First-principles data

r2SCAN meta-GGA predicts that Na2CdSTe(11-20) (P3m1, no. 156) (thickness t = 4.6 Å) has an electron affinity χ of 2.16 eV. TM gives a (10-10) surface slab of magnesium cadmium zinc sulfide (MgCd3Zn2S6) (thickness ≈ 12 Å, indexed as {11-20} in the underlying hexagonal cell, Te substituted for the outermost S) an electron affinity χ of 3.67 eV. r2SCAN meta-GGA predicts that Ni substituting for Fe (Ni_{Fe}) in iron nitride (FeN2) (Pnnm, no. 58) (site fraction 1/8) has a substitution energy E_sub of -0.07 eV. HSE12 gives CsCNSe(010) (Pnma, no. 62) (thickness t = 12.7 Å) an electron affinity χ of 0.95 eV. HSE06 hybrid DFT gives Se substituting for P (Se_{P}) in a sheet of LiAlP2S6 (site fraction 1/8) a computed ε(lowest unoccupied) − ε(highest occupied) of 1.427 eV, a net magnetic moment of the simulation cell (spin only) of 1 Bohr magnetons and a highest spin magnetic moment among all atomic sites of 0.344 Bohr magnetons. DFT (PBEsol) gives Sr2Zn4GeSi3 (P-4m2, no. 115) an atomic volume of 18.9 Å^3/atom. vdW-DF3-opt2 gives a neutral Sn vacancy (V_{Sn}) in full-Heusler ZrRu2Sn (supercell size: 32 atoms) a DOS within ~0.4 eV of E_F of 0.639 states/eV per atom. r2SCAN meta-GGA gives Pb substituting for Ga (Pb_{Ga}) in Ta4GaTe4Se4 (F-43m, no. 216) (site fraction 1/4) a substitution energy E_sub of 1.90 eV. SevenNet-l3i5 (machine-learned potential) gives Al substituting for Si (site 2 of 2) in ZrNb2Si2C5 (P3m1) (1 in 8) a substitution energy E_sub of -0.01 eV. r2SCAN+SOC gives Pd substituting for Cu (Pd_{Cu}) in Ag-Cu-Ni-Sn compound AgCuNiSn (Ama2, no. 40) (site fraction 1/8) (remark: doubtful: it includes the strain energy of another functional's geometry) a substitution energy E_sub of -0.82 eV. HSE06 hybrid DFT gives the (001) surface of CaMgPd (Pnma) (12.6 Å film) a DOS within ~0.2 eV of E_F of 0.366 states/eV per atom. DFT (PBEsol) predicts that a (10-10) surface slab of Mg-Sc-In compound MgSc3In2 (approx. thickness: 9 Å, orientation: {211} (parent cubic basis), substitution: Al for outermost In) has a DOS within ~0.2 eV of E_F of 1.143 states/eV per atom. DFT-LDA predicts that PdCuAsO (P4/nmm) has a DOS within ~0.2 eV of E_F of 0.523 states/eV per atom. PET-MAD-S 1.6 (machine-learned potential) predicts that CsRb2In9 (I-4m2) has a bulk modulus of 26 GPa. r2SCAN meta-GGA predicts that calcium rhodium aluminum silicide (Ca2Rh3AlSi4) (P-4m2, no. 115) has a unit cell dimension a of 4.036 Å and a unit cell dimension c of 10.40 Å. r2SCAN meta-GGA predicts that the (010) surface of cobalt chromium phosphide (CoCrP2) (Pmc21, no. 26) (thickness t = 11.5 Å) has a magnetic moment per atom of 0.50 Bohr magnetons per atom.